Computed values

[transition-state theory on HSE06-D3(BJ)//r²SCAN+rVV10 with a ωB97M-V cluster correction] α-cristobalite SiO2(101) with 4.9 single silanols per nm², reaction O-Ti(C5H5)(NMe2)2* + H2O → O-Ti(C5H5)(NMe2)(OH)* + HNMe2 (co-reactant's ligand exchange; following O-H* + TiCp(NMe2)3 → O-Ti(C5H5)(NMe2)2* + HNMe2; the grafted Ti is bonded to one O of the surface), 1.63 nm² cell (remark: r2SCAN+rVV10 missed its lab check on barriers; a higher saddle may lie on the way; a lower path may exist): log10 of the barrier-crossing rate in s⁻¹ per vacant site from the gas phase at 100 °C and 1 Torr = -1.7, log10 of the barrier-crossing rate in s⁻¹ per vacant site from the gas phase at 200 °C and 1 Torr = -0.9, log10 of the barrier-crossing rate in s⁻¹ per vacant site from the gas phase at 300 °C and 1 Torr = -0.4, log10 of the barrier-crossing rate in s⁻¹ per vacant site from the gas phase at 400 °C and 1 Torr = -0.1, log10(k_f/s⁻¹) at 100 °C starting from the adsorbed pre-reaction complex = 0.1, log10(k_f/s⁻¹) at 200 °C starting from the adsorbed pre-reaction complex = 2.8
[transition-state theory on HSE06-D3(BJ)//r²SCAN+rVV10] (110) surface of germanium with every outermost atom terminated by a single fluorine atom, etch step (*Ge)(*GeF)GeF2 + H2O(g) → (*Ge)GeF2(OH) + *GeHF (H2O breaking the Ge-Ge chain bond; once the site has reacted with 1 F2), 1.36 nm² cell (remark: r2SCAN+rVV10 missed its lab check on barriers): log₁₀ of the barrier-crossing rate (s⁻¹ per free site) from the gas phase at 25 °C and 1 Torr = -6.2, log₁₀ of the barrier-crossing rate (s⁻¹ per free site) from the gas phase at 250 °C and 1 Torr = -3.0, log₁₀ of the barrier-crossing rate (s⁻¹ per free site) from the gas phase at 600 °C and 1 Torr = -1.2, log₁₀[k(25 °C)/s⁻¹] for reaction from the adsorbed complex = -4.6, log₁₀[k(250 °C)/s⁻¹] for reaction from the adsorbed complex = 2.5, log₁₀[k(600 °C)/s⁻¹] for reaction from the adsorbed complex = 6.3